First-principles data

In$_{2}$Sc$_{2}$YN$_{5}$ (Imm2), (001) in-plane biaxial strain of +2% by LDA => hole mass (harmonic mean over directions) 0.327 m_e, energy relative to the unstrained cell 12.18 meV/atom, mean in-plane stress, positive in tension 7.890 GPa